DFT-r2SCAN predicts that solute Ru atoms in WC (P-6m2) (rich limits from the elemental reference phases or the onset of spontaneous vacancy formation, neglecting secondary compound phases) (remark: this method missed its lab check) has a W-rich equilibrium activation enthalpy of diffusion via V_W, with its most stable site as the zero of energy of 10.36 eV and an activation energy for W-vacancy-mediated diffusion at equilibrium under C-rich conditions, referenced to the most stable site of 9.90 eV.
RPBE on r²SCAN geometries predicts that solute Mo atoms in WSi2 (I4/mmm) (rich limits from the elemental reference phases or the onset of spontaneous vacancy formation, neglecting secondary compound phases) (remark: the same calculation in r2SCAN missed its lab check; may not be converged with the cell's size; this route is in doubt) has a W-rich equilibrium activation enthalpy of diffusion via V_W, with its most stable site as the zero of energy of 9.42 eV and an activation energy for W-vacancy-mediated diffusion at equilibrium under Si-rich conditions, referenced to the most stable site of 8.51 eV.